reaction MoH2(Cp)* → MoH(Cp)* + H* on Mo(321); harmonic transition-state theory on optB88-vdW//rev-vdW-DF2 (remark: the same calculation in rev-vdW-DF2 missed its lab check on barriers); log10(kf/s⁻¹) at 300 °C: 11.1; log10(kf/s⁻¹) at 400 °C: 11.4
AlCl₃(ads) → AlCl₂(ads) + Cl(ads) on Al-terminated Al₃Ti(110), CH₃-precovered at 8.6 nm⁻², lateral cell area: 1.4 nm²; harmonic transition-state theory on rev-vdW-DF2 (remark: this method missed its lab check on clean surfaces' barriers; the surface itself rearranges; the layer rearranges into a lower form than its reference; an adsorbed state may be short-lived; the layer has a lower arrangement that the search missed; the barrier may be far too high, as the path may not begin at the reactant's lowest pose; counts from the reactant's rearranged layer; the top may be too high, as its layer is in a higher form than the reactant's; the layer is metastable; only an estimate, as no saddle converged; may be too fast, as any rise to the separated fragments isn't counted); log10(kf/s⁻¹) at 200 °C: -9.3; log10(kf/s⁻¹) at 300 °C: -5.7; log10(kf/s⁻¹) at 400 °C: -3.1
reaction Al(EtCp)I2* → Al(EtCp)I* + I* on Al/Ir-terminated IrAl(110); harmonic transition-state theory on RPBE//rev-vdW-DF2 (remark: an adsorbate's ring lies on the surface, and has nearly left its metal; DFT didn't follow the whole path); log10(kf/s⁻¹) at 200 °C: 12.0; log10(kf/s⁻¹) at 300 °C: 12.1; log10(kf/s⁻¹) at 400 °C: 12.1; log10 of the reverse rate coefficient in s⁻¹ per surface site at 300 °C, for unit coverages of the reacting species: 9.2
the reaction Al(CH3CH(CH2)CH3)2(Cp)* → Al(CH3CH(CH2)CH3)(Cp)* + CH3CH(CH2)CH3* on Al/Co-terminated CoAl(110); harmonic transition-state theory on rev-vdW-DF2 (remark: this method missed its lab check on barriers; an adsorbate's ring lies on the surface, and has nearly left its metal); log10(kf/s⁻¹) at 200 °C: 8.4; log10(kf/s⁻¹) at 300 °C: 9.1; log10(kf/s⁻¹) at 400 °C: 9.6
the reaction OC(O)CHCO* → CHC(O)O* + CO* on Rh(100); harmonic transition-state theory on r2SCAN+rVV10//rev-vdW-DF2 (remark: the same calculation in rev-vdW-DF2 missed its lab check on barriers); log10(kf/s⁻¹) at 200 °C: 3.3; log10(kf/s⁻¹) at 300 °C: 5.3; log10(kf/s⁻¹) at 400 °C: 6.7; log10 of the reverse rate coefficient in s⁻¹ per surface site at 300 °C, for unit coverages of the reacting species: 1.1
reaction Co(iPr-dad)2* → Co(CH3CH(CH3)NCHCNCH(CH3)CH3)(iPr-dad)* + H* on Si-terminated CoSi2(111) precovered with 2.0 N(CH3)2 per nm², 1.49 nm² cell, iPr-dad: 1,4-diisopropyl-1,4-diazabutadiene; harmonic transition-state theory on RPBE//rev-vdW-DF2 (remark: the barrier may be too high, as the path starts above the reactants' lowest state; may be too fast, as any rise to the separated fragments isn't counted; the reactant is unbound in this method, so this means little); log10(kf/s⁻¹) at 200 °C: -1.8; log10(kf/s⁻¹) at 300 °C: 0.6; log10(kf/s⁻¹) at 400 °C: 2.3
Al(CH₃)I₂* → AlI₂* + CH₃* on aluminum-terminated D0₂₃-phase ZrAl₃(110); harmonic transition-state theory on r2SCAN+rVV10//rev-vdW-DF2 (remark: the same calculation in rev-vdW-DF2 missed its lab check on barriers); log10(kf/s⁻¹) at 200 °C: 12.5; log10(kf/s⁻¹) at 300 °C: 12.5; log10(kf/s⁻¹) at 400 °C: 12.6; log10 of the reverse rate coefficient in s⁻¹ per surface site at 300 °C, for unit coverages of the reacting species: 11.9; log10 of the reactive sticking probability at 300 °C: 0.0
the reaction Ru(tmm)(CO)3* → Ru(tmm)(CO)2* + CO* on Al-terminated RuAl(100) precovered with 1.9 tmm per nm², 1.61 nm² cell, tmm: trimethylenemethane; harmonic transition-state theory on rev-vdW-DF2 (remark: this method missed its lab check on clean surfaces' barriers; may be too fast, as any rise to the separated fragments isn't counted); log10(kf/s⁻¹) at 200 °C: 10.0; log10(kf/s⁻¹) at 300 °C: 10.5; log10(kf/s⁻¹) at 400 °C: 10.8; log10(sr) at 300 °C, with sr the reactive sticking coefficient without blocking by the layer: 0.0
scission of surface-bound Ru(CH₂CHCHCH₂)(CO)₃ into surface-bound Ru(CO)₃ and CH₂CHCHCH₂ on Ru(0001) predosed with H to 10.1 atoms/nm², lateral cell area: 1.59 nm²; harmonic transition-state theory on r2SCAN+rVV10//rev-vdW-DF2 (remark: the same calculation in rev-vdW-DF2 missed its lab check on clean surfaces' barriers; a ligand is bound by another atom than usual; the barrier may be too high, as the path starts above the reactants' lowest state; the search may have missed a lower arrangement of the layer; no saddle was found on the path; may be too fast, as any rise to the separated fragments isn't counted); log10(kf/s⁻¹) at 200 °C: 3.8; log10(kf/s⁻¹) at 300 °C: 5.7; log10(kf/s⁻¹) at 400 °C: 7.1
HI* → H* + I* on Si-terminated Mo₃Si(110) with 6.7 I/nm² preadsorbed, lateral cell area: 1.35 nm²; harmonic transition-state theory on r2SCAN+rVV10//rev-vdW-DF2 (remark: the same calculation in rev-vdW-DF2 missed its lab check on clean surfaces' barriers); log10(kf/s⁻¹) at 200 °C: 7.4; log10(kf/s⁻¹) at 300 °C: 8.3; log10(kf/s⁻¹) at 400 °C: 9.0; log10 of the reverse rate coefficient in s⁻¹ per surface site at 300 °C, for unit coverages of the reacting species: 8.0
reaction SiH3N(CH3)2* → N(CH3)2* + SiH3* on Ru/Si-terminated CsCl-type RuSi(110) precovered with 3.1 PF3 per nm², lateral cell area: 0.97 nm²; harmonic transition-state theory on RPBE//rev-vdW-DF2 (remark: the surface itself rearranges; no saddle was found on the path; may be too fast, as any rise to the separated fragments isn't counted); log10(kf/s⁻¹) at 200 °C: -2.2; log10(kf/s⁻¹) at 300 °C: 0.4; log10(kf/s⁻¹) at 400 °C: 2.3; log10(sr) at 300 °C, with sr the reactive sticking coefficient without blocking by the layer: -16.8
bond scission in SiCl₃* yielding SiCl₂* + Cl* on Si-terminated HfSi(210) (axes chosen so that b < c < a); harmonic transition-state theory on r2SCAN+rVV10//rev-vdW-DF2 (remark: the same calculation in rev-vdW-DF2 missed its lab check on barriers); log10(kf/s⁻¹) at 200 °C: 11.6; log10(kf/s⁻¹) at 300 °C: 11.8; log10(kf/s⁻¹) at 400 °C: 12.0; log10 of the reverse rate coefficient in s⁻¹ per surface site at 300 °C, for unit coverages of the reacting species: 8.7